Crystal & Symmetry & Case & Functional & Result \\
\hline
In$_{7}$P$_{2}$Sb$_{5}$ & P1 & $\mathrm{V_{In}}$[0] defect (site 2 of 7), supercell size: 28 atoms, reference: pure elements & r2SCAN meta-GGA & E$_{f}$ 3.04 eV \\
TiCo$_{2}$Pt & P4/mmm & - & MACE-MPA-0 (machine-learned potential) & C$_{44}$ 148.0 GPa; Poisson's ratio from the Hill-averaged bulk and shear moduli 0.280 \\
V$_{2}$WMoS$_{8}$ & P-6m2 & $\mathrm{W_{i}}$[0] defect, 36 atoms per supercell & HSE03 & net spin magnetization integrated over the cell 3.091 μ_B; maximum local spin moment 1.091 μ_B \\
Sc$_{6}$BiO$_{12}$ (10-11) & R-3 & 11.9-Å-thick slab & r2SCAN meta-GGA & workfunction 6.70 eV \\